First-principles data

When a surface O atom (bonded to Ga, and to Si of the adsorbate; 0.2 Å below the adsorbate-free surface's top heavy atom) beside reacted SiH3(NiPr2) (split into C6H16NSi (on Ga and O) and H (on Zn)) on clean a-InGaZnO$_{4}$ slab (areal coverage of 0.86 per square nanometer) is calculated with HSE06 ΔSCF on r2SCAN+rVV10 geometries (remark: its lab check passed, but had no case like this; one small patch, and a learned potential made the glass; other products may be lower), the core-level O 1s binding energy (from the vacuum level of the adsorbate-free surface, calibrated to one measured line) is 537.21 eV and the core-level O 1s binding-energy shift (relative to the substrate's own line) is 1.16 eV.
When the gas-phase reaction Ca(OtBu)2 → Ca(OH)(OtBu) + Me2C=CH2 is calculated with PBE0-D3(BJ) (remark: not checked against measurements), the reaction enthalpy at 298 K is 68.7 kJ/mol and the reaction entropy at 298 K and 1 bar is 171 J/(mol K).
We ran HSE06-D3(BJ)//r2SCAN+rVV10 on the etch step (*O)SnF3 + HF(g) + H2O(g) → *OH + H2O(g) + SnF4(g) (HF breaking the last Sn-O back bond, with H2O as the proton's relay; once the site has reacted with 2 HF; Sn in place of the reacting Si atom; the site also has a dative bond to *OH) on α-cristobalite SiO2(101) with 4.9 single silanols per nm² (1.63 nm² cell) (remark: not checked against measurements; other bonds change too) and found that its reaction energy (from the separated reactants to the separated products) is 1.11 eV and its reaction energy (from the separated reactants to the adsorbed products, before desorption) is -1.01 eV.
When the reaction AlCl* → Al* + Cl* on Al/Ni-terminated NiAl(110) precovered with 10.7 O per nm² (A = 0.94 nm²) is calculated with harmonic transition-state theory on rev-vdW-DF2 (remark: this method missed its lab check on clean surfaces' barriers; the surface itself rearranges; only an estimate, as no saddle converged), the log10 of the forward rate constant in s⁻¹ (200 °C) is -1.8, the log10 of the forward rate constant in s⁻¹ (300 °C) is 0.7, the log10 of the forward rate constant in s⁻¹ (400 °C) is 2.6 and the log10 of the backward rate constant in s⁻¹ (300 °C, per site at unit coverages) is 13.1.
We ran B3LYP-D4/C-PCM on the second transition state for Si–O bond cleavage in Si(OH)F$_{2}$-OSiH$_{3}$ (SiO$_{2}$ cluster model) by NH$_{3}$ in aqueous solution (3 further explicit waters, etchant at 1 mol/L, associative path; at this point: Si-O forms) and found that its Si-O distance (bond to the leaving group) is 1.691 Å, its magnitude of the imaginary frequency is 84 cm-1, its Si-O distance (forming bond) is 2.783 Å and its angle between the forming bond and the bond to the leaving group is 79 degrees.
We ran rev-vdW-DF2 on SiH$_{3}$Br/Mo(110) (remark: this method missed its lab check on binding energies; some starts fell apart, so it may be short-lived) and found that its harmonic free energy of adsorption at 10 Pa (200 °C) is -1.37 eV, its harmonic free energy of adsorption at 10 Pa (300 °C) is -1.12 eV and its harmonic free energy of adsorption at 10 Pa (400 °C) is -0.87 eV.
When the band of the O-H stretch of hydrogen-bonded OH bonded to two Al (one mode per cell) at the reacting site after the step O-H* + MoOCl4 → O-MoOCl3* + HCl on hydroxylated α-Al2O3(0001), with 15.3 bridging OH per nm² (1.4 nm² cell) is calculated with PBEsol (remark: such values missed their lab check in r2SCAN+rVV10; the product may have lower forms), the harmonic wavenumber is 3514 cm-1.
We ran r2SCAN on r2SCAN+rVV10 geometries on reacted InCl3 (split into In (on Ru) and 3 × Cl (on Ru)) on O-precovered Ru(0001) (0.25 ML, hcp sites, 2×2) (areal coverage of 0.99 per square nanometer) (remark: other products may be lower) and found that its work function with the adsorbate is 5.47 eV.
We ran ωB97M-V//ωB97X-D3(BJ) on gaseous V(NEtMe)3⁻ (anion of: tris(ethylmethylamido)vanadium) and found that its ground-state spin multiplicity is 4.
We ran r2SCAN+rVV10//rev-vdW-DF2 on CHCHCHCHCHCHCCH* + O* -> CHCHCHCHCHCHCC* + OH* on Cu (111) (remark: not checked against measurements) and found that its reaction energy (each species adsorbed separately) is -0.37 eV.
We ran transition-state theory on PBE0-D3(BJ) on the gas-phase reaction Si(OEt)4 + HF → SiF(OEt)3 + EtOH (remark: not checked against measurements; the barrier from the reactants' complex may be much higher) and found that its log10 of the rate per molecule in s⁻¹ under 100 Pa of the co-reactant (200 °C) is -3.2, its log10 of the rate per molecule in s⁻¹ under 100 Pa of the co-reactant (300 °C) is -2.2 and its log10 of the rate per molecule in s⁻¹ under 100 Pa of the co-reactant (400 °C) is -1.5.
When orthorhombic antipolar Hf$_{0.5}$Zr$_{0.5}$O$_{2}$ (space group No. 61, Pbca) containing calcium on 6.25% and tungsten on 6.25% of its cation sites (0 GPa, Hf$_{14}$Zr$_{14}$Ca$_{2}$W$_{2}$O$_{64}$ quasirandom supercell, single configuration) is calculated with HSE06 on r2SCAN+rVV10 geometries (remark: not checked against measurements), the calculated band gap (counting any defect levels) is 3.95 eV.
We ran transition-state theory with Eckart tunneling on PBE0-D3(BJ)//ωB97X-D3(BJ) on the gas-phase ligand exchange TaBr5 + SiH2Cl2 → TaHBr4 + SiHBrCl2 (remark: not checked against measurements) and found that its log10 of the rate constant in cm³ molecule⁻¹ s⁻¹ (100 °C, high-pressure limit) is -23.2, its log10 of the rate constant in cm³ molecule⁻¹ s⁻¹ (200 °C, high-pressure limit) is -21.5, its log10 of the rate constant in cm³ molecule⁻¹ s⁻¹ (300 °C, high-pressure limit) is -20.4 and its log10 of the rate constant in cm³ molecule⁻¹ s⁻¹ (400 °C, high-pressure limit) is -19.7.
When a Zn atom (bonded to 4 O; 3.73 Å from the defect) (the higher in coupling of 2 such) at an O vacancy holding one H (charge +1; as H on metal; the missing O was bonded to 4 Zn; nearest metals Zn at 2.0 Å, Zn at 2.0 Å, Zn at 2.0 Å, Zn at 3.0 Å and Zn at 3.4 Å) in a-In–Ga–Zn–O with cation ratio In:Ga:Zn = 1:1:4 is calculated with LAK on r2SCAN geometries (remark: such values missed their lab check; a learned potential made the glass), the quadrupole coupling C_Q of ⁶⁷Zn is 17.5 MHz.
We ran r2SCAN with a full core hole on an O atom (neighbours In at 2.08 Å (which has 5 O), In at 2.09 Å (6 O), In at 2.21 Å (5 O); 3.61 Å from the defect) at an O vacancy (charge 0; the missing O was bonded to 3 In; nearest metals In at 1.9 Å, In at 2.4 Å, In at 3.1 Å, In at 3.7 Å and In at 3.8 Å) in a-In$_{2}$O$_{3}$ (broadening width 1 eV, energies corrected to reproduce the experimental peak in ZnO) (remark: not checked against measurements; a learned potential made the glass; the structure isn't a minimum in HSE06; it may ionize in a larger cell; includes a lasting rearrangement of the glass) and found that its peak cross-section of the O K-edge absorption (1st of 3 peaks) is 1.11 Mb, its peak cross-section of the O K-edge absorption (2nd of 3 peaks) is 0.65 Mb and its peak cross-section of the O K-edge absorption (3rd of 3 peaks) is 0.61 Mb.
We ran HSE06 on a V$_\text{N}$ center in beta-Si$_{3}$N$_{4}$ (charge +2, spin 1/2, on the N site with 3 Si at a mean 1.73 Å, about Cs symmetry, nucleus: Si with 3 N at 1.68 Å, with the most spin) (remark: this charge is never the stable one) and found that its net spin on the atom (in its Voronoi cell) is 0.214 electrons, its net s spin on the atom (in its PAW sphere) is 0.011 electrons, its net p spin on the atom (in its PAW sphere) is 0.037 electrons and its net d spin on the atom (in its PAW sphere) is 0.011 electrons.
When one Ca atom on a free-standing h-BN sheet, one layer thick, with a 21.8° grain boundary built from 5-7 dislocation cores with N-N bonds is calculated with RPBE on r2SCAN+rVV10 geometries (remark: the same calculation in r2SCAN+rVV10 missed its lab check), the binding energy (at its deepest site, against the free atom, positive if bound) is 1.87 eV, the energy relative to the free atom (at the transition state for passing through) is 2.11 eV, the energy relative to an adatom on the pristine sheet (at its deepest site) is -1.97 eV and the energy relative to an adatom on the pristine sheet (at the transition state for passing through) is 2.01 eV.
When the aqueous reaction HF + InCl2(AsH2)(H2O) → AsH3 + InFCl2(H2O) (undissociated molecules at 1 mol/L in pure water, no explicit solvent) is calculated with ωB97M-V/SMD//B3LYP-D4 (remark: checked against only a few measurements; the continuum hydrates HF too weakly), the Gibbs energy of reaction at 25 °C is 14.4 kJ/mol and the electronic energy of reaction is 26.2 kJ/mol.
When Al on N's site in wurtzite AlN [P63mc] (in its lowest form at each charge) is calculated with r2SCAN (remark: not checked against measurements), the lowest principal value of the elastic dipole (positive if it expands the crystal) (charge 0) is 24.3 eV, the middle principal value of the elastic dipole (positive if it expands the crystal) (charge 0) is 24.3 eV and the highest principal value of the elastic dipole (positive if it expands the crystal) (charge 0) is 30.6 eV.
We ran ωB97M-V/SMD//B3LYP-D4 with no outer waters on aqueous [Fe(C2H5N4)(OH)(H2O)4]³⁺ (octahedral, sextet, ligand bound by 1 ring N, protonated at ring N ×2; ligand, in any protonation state: 3-amino-1,2,4-triazole) and found that its Wiberg bond order from Fe to the ligand's ring N is 0.26, its Wiberg bond order from Fe to hydroxide is 0.69, its lowest Wiberg bond order from Fe to water is 0.15 and its highest Wiberg bond order from Fe to water is 0.22.
When an ordered monolayer of the phosphonic acid C10H6F17O3P (R-PO(OH)2 → RPO3H* + ½ H2, R = 1H,1H,2H,2H-perfluorodecyl) on clean TiN(100) surface (packing density 3.74 molecules/nm², 2 per supercell) is calculated with rev-vdW-DF2 (remark: not checked against measurements), the reaction energy per molecule (from the uncoated surface and the gas, negative if favourable) is -3.57 eV, the reaction energy per area (from the uncoated surface and the gas, negative if favourable) is -13.3 eV/nm² and the work function of the uncoated surface is 3.18 eV.
We ran ωB97M-V//ωB97X-D3(BJ) on the gas-phase dissociative electron attachment e⁻ + Ti(SH)3 → Ti(SH)2⁻ + SH (remark: not checked against measurements; a ground state's spin is unsure) and found that its thermochemical threshold energy at 0 K is 1.89 eV.
We ran ωB97M-V//ωB97X-D3(BJ) on gaseous Sn(OtBu)3⁺ (cation of: tris(tert-butoxo)tin) and found that its ground-state spin multiplicity is 1.
We ran PBEsol (partly with r2SCAN force constants) + T-matrix and Boltzmann transport on an O$_\text{P}$ center in zinc blende InP (charge state -1, free-carrier scattering neglected, defect concentration 1 × 10²⁰ cm⁻³) (remark: the same calculation in r2SCAN missed its lab check on dopants that give free carriers; the defect's scattering is probably a little low; from a small supercell, whose images affect the defect strongly) and found that its lattice thermal conductivity at 200 K is 36.4 W/(m K), its lattice thermal conductivity at 400 K is 19.6 W/(m K) and its lattice thermal conductivity at 600 K is 13.0 W/(m K).